{"compound": "trigonal Ga₄Se₃Te", "space_group": "P3m1", "method": "PET-OMat-S+D3(BJ) (machine-learned potential)", "ΔEf [eV/atom]": -0.48}
{"compound": "orthorhombic Ru₃Si₃Ta₂V", "space_group": "Amm2", "method": "SevenNet-0 (machine-learned potential)", "ΔEf [eV/atom]": -0.65}
{"compound": "rhombohedral Al₂O₆SrZr", "space_group": "R32", "method": "DFT-r2SCAN", "remark": "doubtful: it includes the strain energy of another functional's geometry", "ΔEf [eV/atom]": -3.34}
{"compound": "rhombohedral GaInPSb", "space_group": "R3m", "method": "DFT-PBE", "remark": "doubtful: it includes the strain energy of another functional's geometry", "ΔEf [eV/atom]": -0.21}
{"compound": "orthorhombic Bi₂Mg", "space_group": "Cmcm", "method": "MACE-MPA-0 (machine-learned potential)", "ΔEf [eV/atom]": -0.06}
{"compound": "tetragonal Au₂CaO₄", "space_group": "I4₁/a", "method": "DFT-PBEsol", "ΔEf [eV/atom]": -1.08}
{"compound": "CrFeB8", "space_group": "P2/m", "method": "DFT (LDA)", "remark": "doubtful: it includes the strain energy of another functional's geometry", "ΔEf [eV/atom]": -0.30}
{"compound": "AlGaPAs", "space_group": "C2", "method": "PET-OMat-S (machine-learned potential)", "ΔEf [eV/atom]": -0.46}